Q: What does r2SCAN meta-GGA give for MnTiBaP2O (space group Pmmm)?
A: The E_f is -1.55 eV/atom.